DFT results

According to r2SCAN+rVV10 shifted to the HSE06 gap, C12H30Cl2N2NiO6 [P-1] has a zero-frequency electronic refractive index of 1.59, an electronic dielectric constant of 2.51, a real refractive index (589 nm) of 1.60, a long-wavelength birefringence of 0.032, a birefringence at a wavelength of 589 nm of 0.034 and an Abbe number V_d of 78.